Computed values

compound & space group & functional & span between the two doping limits [eV] \\
\hline
Zn2GeSiAs4 & I-4 & derived from HSE06, and from the study of doping limits (r2SCAN, against HSE06's band edges) & 1.42 \\